GaN (gallium nitride), Ag_Ga, q = -2; r²SCAN (remark: such values missed their lab check, which had only other elements); mean initial-state Ga 2p binding energy shift of 3 atoms at 3.1 Å from the defect centre, relative to the pristine crystal: -0.90 eV; mean initial-state Ga 2p binding energy shift of 8 atoms at 3.2 Å from the defect centre, relative to the pristine crystal: -0.94 eV
β-gallium oxide (C2/m), Ag_Ga, net charge +2, at the Ga lattice position having 6 O atoms 1.94 to 2.07 Å away; r²SCAN (remark: such values missed their lab check, which had only other elements); mean initial-state Ga 2p binding energy shift of 4 atoms at 3.1 Å from the defect centre, relative to the pristine crystal: 0.81 eV; initial-state Ga 2p core-level binding energy shift relative to the pristine crystal, averaged over 3 atoms at 3.4 Å from the defect center (lower value of 2 inequivalent site types at that distance): 0.74 eV; initial-state ΔE_B(Ga 2p) w.r.t. perfect crystal (avg. of 2 atoms at r = 3.4 Å from defect center, higher-valued of 2 site types at this r): 0.82 eV